First-principles data

We ran r²SCAN on SrCu2GeSe4 (Ama2) and found that its strontium electric field gradient (V_zz) is 3.23 ×10²¹ V/m², its asymmetry parameter of the electric field gradient at Sr is 0.37, its magnitude of the Sr quadrupole coupling constant is 23.8 MHz, its highest-frequency Sr NQR line is 3.93 MHz, its copper electric field gradient (V_zz) is -1.95 ×10²¹ V/m² and its asymmetry parameter of the electric field gradient at Cu is 0.75. When Zr3Tc2Cu (P4/mmm) is calculated with r²SCAN, the technetium electric field gradient (V_zz) is 3.78 ×10²¹ V/m², the asymmetry parameter of the electric field gradient at Tc is 0.00, the magnitude of the Tc quadrupole coupling constant is 11.8 MHz, the highest-frequency Tc NQR line is 1.97 MHz, the copper electric field gradient (V_zz) is -2.42 ×10²¹ V/m² and the asymmetry parameter of the electric field gradient at Cu is 0.00. When GdYCF2 (P3m1) is calculated with r²SCAN, the carbon electric field gradient (V_zz) is 0.037 ×10²¹ V/m² and the asymmetry parameter of the electric field gradient at C is 0.13. We ran r²SCAN on BaRh2SnP (I4mm) and found that its tin electric field gradient (V_zz) is -9.59 ×10²¹ V/m², its asymmetry parameter of the electric field gradient at Sn is 0.00, its phosphorus electric field gradient (V_zz) is -1.13 ×10²¹ V/m² and its asymmetry parameter of the electric field gradient at P is 0.00. When CaRh2IrC (P4/mmm) is calculated with r²SCAN, the carbon electric field gradient (V_zz) is -1.09 ×10²¹ V/m² and the asymmetry parameter of the electric field gradient at C is 0.00. When Sc3PdCu2In3 (P-62m) is calculated with r²SCAN, the indium electric field gradient (V_zz) is 6.39 ×10²¹ V/m², the asymmetry parameter of the electric field gradient at In is 0.54, the magnitude of the In quadrupole coupling constant is 119 MHz and the highest-frequency In NQR line is 19.4 MHz. When NbPdCu (P-6m2) is calculated with r²SCAN, the niobium electric field gradient (V_zz) is 2.84 ×10²¹ V/m², the asymmetry parameter of the electric field gradient at Nb is 0.00, the magnitude of the Nb quadrupole coupling constant is 22.0 MHz, the highest-frequency Nb NQR line is 3.66 MHz, the palladium electric field gradient (V_zz) is 0.14 ×10²¹ V/m² and the asymmetry parameter of the electric field gradient at Pd is 0.00. We ran r2SCAN+rVV10 on NiTeSe (P3m1) and found that its nickel electric field gradient (V_zz) is 1.21 ×10²¹ V/m², its asymmetry parameter of the electric field gradient at Ni is 0.00, its magnitude of the Ni quadrupole coupling constant is 4.75 MHz, its highest-frequency Ni NQR line is 2.38 MHz, its tellurium electric field gradient (V_zz) is 5.66 ×10²¹ V/m² and its asymmetry parameter of the electric field gradient at Te is 0.00.